Compound	System	Theory	Remark	Result
bare Ru(0001) slab	C atom (in C5H4; bonded to 2 C, and to 3 Ru of the surface) of the adsorbed product of the step C5H5* → C5H4* + H* (earlier: Cp is adsorbed alone), coverage 0.99 × 10¹⁴ cm⁻²	PBEsol ΔSCF on r²SCAN+rVV10 geometries	not checked against measurements; the product may have lower forms	core-level C 1s binding-energy shift (relative to C bonded to H and 2 C in gaseous CpH, 1.35 and 1.46 Å from its heavy neighbours, after adding the adsorbate-free surface's work function) -1.25 eV
formation of [Mn(C3H4N2)(OH)(H2O)4]⁺ from [Mn(H2O)6]²⁺ and C3H3N2⁻ with release of H2O in aqueous solution	ligand, in any protonation state: pyrazole	r²SCAN-D4/SMD//B3LYP-D4 with 12 explicit outer waters	the same calculation in ωB97M-V/SMD missed its lab check; the method's mean absolute error on like measurements is 1.9 log units	log10 of the complex formation constant at 25 °C 6.8
AlN(0001) slab with a mixed top termination of 75% Al–NH2 and 25% Al–NH3	O atom (bonded to Mo; accepting an H bond from N; one of 2 alike) of intact adsorbed MoO2Cl2, coverage 1.00 × 10¹⁴ cm⁻²	r²SCAN on r²SCAN+rVV10 geometries	the slab has an unscreened polarization field; less sure, as electrons probably drifted into a level that the hole pulls down	Bader atomic charge q(O) in the core-hole final state, hole charge counted -0.56 e; Bader electron gain ΔN of the adsorbate in response to core ionization (overestimates the transferred charge) 0.32
elementary step Ti(N(CH3)2)2Cl2* + Al(CH3)2* → Ti(N(CH3)2)2Cl* + Al(CH3)2Cl* over the Al-terminated (110) surface of γ-TiAl	-	r²SCAN+rVV10//rev-vdW-DF2	the same calculation in rev-vdW-DF2 missed its lab check; the slab's lower magnetic state isn't used	barrier height from the separately adsorbed reactants 0.47 eV
step NiCl* + H* ⟶ HCl* + Ni* on the mixed Ni/Si-terminated NiSi(111) slab	-	r²SCAN+rVV10//rev-vdW-DF2	the same calculation in rev-vdW-DF2 missed its lab check	barrier height from the separately adsorbed reactants 2.41 eV
intermediate of the gas-phase reaction Mo(MeCp)(CO)2(NO) + Si(NH2)4 → Mo(NH2)(CO)2(NO) + Si(NH2)3(cyclo[C(CH3)CHCHCHCH])	singlet, with both the old and the new bonds; second reactant: a molecular model of an amino group; surface modeled: silicon nitride	ωB97X-D3(BJ)	-	relative entropy at 298 K and 1 bar (vs. separated reactants) -217.6 J/(mol K); molybdenum–nitrogen interatomic distance for the additional bond joining the reactants 2.25 Å; Mayer bond order (MBO) of the additional Mo–N bond linking the reactants 0.47; net Hirshfeld charge on the first reactant moiety 0.06 e
outward hopping of atomic O at the Rh(111) facet	absorbed O (up to 2.15 Å deep) to adsorbed, each in its lowest-energy site, 1.8 atoms/nm²	BEEF-vdW on rescaled rev-vdW-DF2 geometries	-	overall energy barrier without zero-point correction 0.41 eV
reaction 2 WOF4(g) + 3 SiHCl3(g) + 3 H2(g) → W(s) + WO2F2(g) + 3 SiF2(g) + 9 HCl(g)	-	RPBE//rev-vdW-DF2	this method missed its lab check, putting depositions too far uphill	electronic energy change of the reaction, ΔE 6.90 eV; Δ_rG at 200 °C, p_i = 1 bar for every gas 2.94 eV; Δ_rG at 300 °C, p_i = 1 bar for every gas 2.16 eV; Δ_rG at 400 °C, p_i = 1 bar for every gas 1.38 eV